Calculations on the first transition state in the aqueous cleavage of the Al-O bond of [Al(OH)3-OSi(OH)3]⁻ (a cluster model of a silicate of Al) by HF2⁻ (3 further explicit waters, etchant at 1 mol/L, a path on which the metal first binds the new group; at this point: Al-F forms and H transfer) with B3LYP-D4/C-PCM (remark: continuum solvation is poor at so high a charge) yield a Al-O distance (bond to the leaving group) of 1.771 Å, a magnitude of the imaginary frequency of 121 cm-1, a Al-F distance (forming bond) of 2.253 Å and an angle between the forming bond and the bond to the leaving group of 84 degrees.

Calculations on the reactant complex of the gas-phase ligand exchange Rh(hfac)(CO)2 + AlCl3 → RhCl(CO)2 + Al(hfac)Cl2 (singlet; hfac: hexafluoroacetylacetonate) with ωB97X-D3(BJ) yield a Al-O distance (bond that the reaction forms) of 1.89 Å and a Al-O Mayer bond order (bond that the reaction forms) of 0.53.

Calculations on an intermediate of the gas-phase ligand exchange Ni(acac)2 + Al(CH3)3 → Ni(acac)(CH3) + Al(acac)(CH3)2 (triplet, with both the old and the new bonds; acac: acetylacetonate) with ωB97X-D3(BJ) yield a Al-O distance (bond that the reaction forms) of 1.88 Å and a Al-O Mayer bond order (bond that the reaction forms) of 0.50.